DFT results

Ag16Cd7Ge8TcTe8Se24 (Cm)
functional: r2SCAN
largest site-resolved magnetic moment: 3.24 μ_B
saturation magnetization: 0.00 T
E(lowest non-FM order) − E(FM): -4 meV per magnetic atom

melilite-type MnSr2Si2O7
functional: r²SCAN+U+rVV10
largest site-resolved magnetic moment: 4.04 μ_B
saturation magnetization: 0.00 T
E(lowest non-FM order) − E(FM): -2 meV per magnetic atom

Bi2FeHf4 (#140)
functional: r2SCAN
largest site-resolved magnetic moment: 1.67 μ_B
saturation magnetization: 0.10 T
magnitude of the spin polarization at the Fermi level: 11 %
E(lowest non-FM order) − E(FM): 8 meV per magnetic atom

6H-perovskite Ir2Ba3LiO9
functional: PBEsol
largest site-resolved magnetic moment: 0.43 μ_B
saturation magnetization: 0.00 T
magnitude of the spin polarization at the Fermi level: 0.00 %
E(lowest non-FM order) − E(FM): -18 meV per magnetic atom